{"formula": "diamond cubic Si", "sg": "Fd-3m", "case": "Br on Si's site, charge +1, no free-carrier scattering, 1e20 defects/cm³", "xc": "PBEsol (partly with r2SCAN force constants) + T-matrix and Boltzmann transport", "remark": "the same calculation in r2SCAN missed its lab check on dopants that give free carriers; rough, as its electronic state depends on the k-points", "mean phonon-defect scattering rate from the mass change alone (1 THz) [ns⁻¹]": 0.12, "mean phonon-defect scattering rate from the mass change alone (1.5 THz) [ns⁻¹]": 0.80, "mean phonon-defect scattering rate from the mass change alone (2 THz) [ns⁻¹]": 4.0, "mean phonon-defect scattering rate from the mass change alone (3 THz) [ns⁻¹]": 110, "mean phonon-defect scattering rate from the mass change alone (4 THz) [ns⁻¹]": 53, "mean phonon-defect scattering rate from the mass change alone (6 THz) [ns⁻¹]": 37}